Computed values

Q: What does r2SCAN+rVV10 give for the reaction Zn-O + HF → Zn-F + H-O of one molecule with one Zn-O bond in a-Zn$_{2}$SiO$_{4}$ (at one 2.03 Å bond picked for a low product, with the attacked Zn bonded to 4 O, and the leaving O to 1 Si and 2 Zn at angles of 91° and 139° to the bond, in the product) (remark: a learned potential made the glass; other bonds change too; the molecule splits at another bond first; the attacked bond doesn't fully break)?
A: The attacked-Zn Bader charge is 1.38 e, the partial charge (Bader) on the leaving O is -1.47 e, the net atomic charge of the molecule's F from Bader analysis is -0.77 e and the Bader effective charge of the H atom that undergoes transfer is 0.67 e.